Relaxed structures from a DFT study of the reaction CoCp2 → Co(C5H5)* + C5H5* (dissociative adsorption) on bare TiN(100)

They can include metastable forms and reference structures, such as a clean host or a free molecule. Learned potentials proposed many of the starting structures, and made any amorphous part.

A slab (C10CoH10N52Ti52, net moment 0.1 μB), relaxed in r2SCAN+rVV10 with the first 52 atoms held:
125
Lattice="10.77 0 0 0 10.77 0 0 0 25" pbc="T T F"
N 0 0 6
Ti 2.071 0.414 6
N 4.142 0.828 6
Ti 6.214 1.243 6
N 8.285 1.657 6
Ti 10.356 2.071 6
N 1.657 2.485 6
Ti 3.728 2.9 6
N 5.799 3.314 6
Ti 7.87 3.728 6
N 9.942 4.142 6
Ti 1.243 4.557 6
N 3.314 4.971 6
Ti 5.385 5.385 6
N 7.456 5.799 6
Ti 9.527 6.214 6
N 0.828 6.628 6
Ti 2.9 7.042 6
N 4.971 7.456 6
Ti 7.042 7.87 6
N 9.113 8.285 6
Ti 0.414 8.699 6
N 2.485 9.113 6
Ti 4.557 9.527 6
N 6.628 9.942 6
Ti 8.699 10.356 6
Ti 0 0 8.112
N 2.071 0.414 8.112
Ti 4.142 0.828 8.112
N 6.214 1.243 8.112
Ti 8.285 1.657 8.112
N 10.356 2.071 8.112
Ti 1.657 2.485 8.112
N 3.728 2.9 8.112
Ti 5.799 3.314 8.112
N 7.87 3.728 8.112
Ti 9.942 4.142 8.112
N 1.243 4.557 8.112
Ti 3.314 4.971 8.112
N 5.385 5.385 8.112
Ti 7.456 5.799 8.112
N 9.527 6.214 8.112
Ti 0.828 6.628 8.112
N 2.9 7.042 8.112
Ti 4.971 7.456 8.112
N 7.042 7.87 8.112
Ti 9.113 8.285 8.112
N 0.414 8.699 8.112
Ti 2.485 9.113 8.112
N 4.557 9.527 8.112
Ti 6.628 9.942 8.112
N 8.699 10.356 8.112
Ti 2.067 0.412 10.191
Ti 6.213 1.246 10.229
Ti 10.362 2.067 10.237
Ti 3.717 2.887 10.225
Ti 1.25 4.55 10.217
N 3.315 4.97 10.242
Ti 5.388 5.378 10.231
Ti 9.525 6.211 10.23
N 0.829 6.629 10.243
Ti 2.896 7.05 10.227
N 4.968 7.457 10.244
Ti 7.038 7.876 10.213
N 9.116 8.286 10.243
Ti 0.423 8.711 10.236
N 2.485 9.113 10.249
Ti 4.543 9.533 10.236
N 6.625 9.944 10.242
Ti 8.71 10.355 10.217
N 0.001 0.001 10.253
N 4.142 0.828 10.251
N 8.288 1.652 10.267
N 1.656 2.483 10.253
N 5.794 3.31 10.264
Ti 7.874 3.725 10.258
N 9.948 4.142 10.267
N 7.455 5.804 10.264
N 2.081 0.41 12.21
N 7.87 3.729 12.212
Ti 3.308 4.969 12.234
Ti 0.834 6.636 12.235
Ti 4.958 7.458 12.237
Ti 9.119 8.293 12.235
Ti 6.619 9.944 12.233
Ti 0.032 0.003 12.306
Ti 4.119 0.819 12.285
Ti 8.299 1.627 12.312
N 10.361 2.067 12.34
Ti 1.662 2.455 12.299
Ti 5.769 3.3 12.302
Ti 9.975 4.144 12.308
Ti 7.451 5.832 12.303
Ti 2.481 9.136 12.289
N 6.201 1.225 12.37
N 3.74 2.912 12.37
N 1.237 4.556 12.4
N 5.37 5.395 12.369
N 9.536 6.229 12.369
N 2.899 7.042 12.397
N 7.042 7.866 12.394
N 0.407 8.687 12.368
N 4.566 9.521 12.371
N 8.699 10.361 12.401
Co 7.869 3.718 13.977
C 0.832 0.306 14.81
C 1.522 1.55 14.835
H 10.528 0.178 14.924
H 1.057 2.525 14.941
C 1.799 10.044 14.91
C 2.905 1.275 14.951
H 1.582 8.99 15.029
C 3.074 10.645 14.993
H 3.687 2.013 15.07
H 4.01 10.123 15.133
H 5.504 4.095 15.536
C 7.539 5.032 15.53
H 7.319 6.09 15.493
C 6.577 3.974 15.564
C 8.839 4.447 15.641
C 7.283 2.74 15.695
C 8.679 3.032 15.743
H 9.774 4.986 15.676
H 6.836 1.76 15.755
H 9.476 2.312 15.855
